DFT results

formula, symmetry, functional, remark, enthalpy of formation [eV/atom]
In3Ga2AlAs6, C222, mBEEF, doubtful: it includes the strain energy of another functional's geometry, -0.40
Cs3RbBr4, Cmmm, SCAN, doubtful: it includes the strain energy of another functional's geometry, -2.09
Sc2BiSe, R-3m, HSE, -, -1.27
TiPdNiGa, F-43m, GGA-PBEsol, -, -0.59